With transition-state theory on rev-vdW-DF2//r²SCAN+rVV10, we obtain for MoO2Cl2 adsorbed on a full inhibitor layer of pyridine (bound by pyridine → pyridine*; 2.1 per nm²), less one molecule per cell, on amorphous SiO₂ film surface with an areal OH density of 4.1/nm² (1.45 nm² supercell) (remark: not checked against measurements; one patch of a glass that a learned potential made; the slab has a lower form; with estimated vibrations) an activation energy for molecular desorption from the Arrhenius equation at 400 °C of 0.83 eV, a log10[k_des,mol (s⁻¹)] at 250 °C of 9.3, a log10[k_des,mol (s⁻¹)] at 400 °C of 11.1 and a log10[k_des,mol (s⁻¹)] at 550 °C of 12.2.